Simulation summary

Task: estimate the HSE06 result for LiCuPt2 [Pmmm].
Answer: formation energy -0.4 eV/atom

Task: estimate the r2SCAN result for Mg5PdAl [P4/mmm].
Answer: formation energy -0.2 eV/atom

Task: estimate the PBEsol result for Na2FeO2 [P-3m1] (remark: not the ground state).
Answer: formation energy -1.1 eV/atom

Task: estimate the r2SCAN result for La2CoAg3Si4 [C222] (remark: not the ground state).
Answer: formation energy -0.5 eV/atom

Task: estimate the HSE06 result for Ga4InP4Sb [R3m].
Answer: formation energy -0.4 eV/atom

Q: What does LDA give for WMgF6 [Fm-3m]?
A: The formation energy is -3.0 eV/atom.

Task: estimate the PBEsol result for Ti2Nb2CN3 [Pm].
Answer: formation energy -1.2 eV/atom

Q: What does r2SCAN give for RhAgSe2 [R-3m]?
A: The formation energy is -0.3 eV/atom.

Task: estimate the r2SCAN+SOC result for In3AgIrTi3 [P-6].
Answer: formation energy -0.4 eV/atom

Q: What does PET-MAD-S 1.6+D3(BJ) (machine-learned potential) give for NaK2Rb2F5 [C2/m]?
A: The formation energy is -2.9 eV/atom.

Task: estimate the HSE06 result for NaKH4N2 [Pm] (remark: doubtful: it includes the strain energy of another functional's geometry).
Answer: formation energy -0.3 eV/atom

Experiment gives HfO2 (monoclinic, P21/c) a formation enthalpy of -1144.7 kJ/mol, or -3.9547 eV/atom (298 K).
Q: What does PBEsol give for HfO2 [Pnma] (remark: doubtful: two programs disagree under PBEsol)?
A: The formation energy is -3.5 eV/atom.

Q: What does PBEsol give for AgSr2O2Cl [R-3m]?
A: The formation energy is -2.1 eV/atom.

Task: estimate the r2SCAN result for Zn2CaRbKSe4 [Cm].
Answer: formation energy -1.4 eV/atom

Task: estimate the BEEF-vdW result for Cu8Ag [I4/mmm].
Answer: formation energy 0.0 eV/atom

Q: What does r2SCAN give for Al2GaScN4 [R3m]?
A: The formation energy is -1.4 eV/atom.

Task: estimate the HSE06 result for Pb3SnS3Se [R3m].
Answer: formation energy -0.5 eV/atom

Q: What does PBEsol give for Y3Mg2CaTe3Se3 [Cm]?
A: The formation energy is -1.4 eV/atom.

Task: estimate the r2SCAN+D3(BJ)-ATM result for Cu2CaSiSe4 [I-42m].
Answer: formation energy -0.8 eV/atom

Task: estimate the optB86b-vdW result for AuKRbAs [P21/m].
Answer: formation energy -0.5 eV/atom

Task: estimate the vdW-DF-cx result for Cu2AuPSe4 [I-42m].
Answer: formation energy 0.1 eV/atom

Task: estimate the BEEF-vdW result for AlAg2Eu2 [Immm].
Answer: formation energy -0.3 eV/atom

Q: What does TM give for Mo4HfSc [F-43m]?
A: The formation energy is -0.1 eV/atom.

Task: estimate the MACE-MPA-0 (machine-learned potential) result for FeMoV2 [F-43m].
Answer: formation energy 0.0 eV/atom

Task: estimate the PET-OMat-S+D3(BJ) (machine-learned potential) result for chalcopyrite copper aluminum disulfide.
Answer: formation energy -0.9 eV/atom

Q: What does r2SCAN+rVV10 give for CuAgNiCo [Pmm2]?
A: The formation energy is 0.3 eV/atom.

Task: estimate the HSE06 result for AuSiAs [R3m] (remark: doubtful: it includes the strain energy of another functional's geometry).
Answer: formation energy -0.1 eV/atom

Q: What does HSE06 give for Ag3LiGe2O6 [P21]?
A: The formation energy is -1.1 eV/atom.

Task: estimate the PET-OMat-S (machine-learned potential) result for Mo3Ta2 [R-3m].
Answer: formation energy -0.2 eV/atom

Task: estimate the PET-OMAD-S (machine-learned potential) result for Au2ZrHf [Pmmm].
Answer: formation energy -0.5 eV/atom

Task: estimate the PET-MAD-S 1.6 (machine-learned potential) result for GePb5C2 [R3m].
Answer: formation energy 0.8 eV/atom

Q: What does WC give for CuAgSr2O4 [C2/m] (remark: doubtful: it includes the strain energy of another functional's geometry)?
A: The formation energy is -1.6 eV/atom.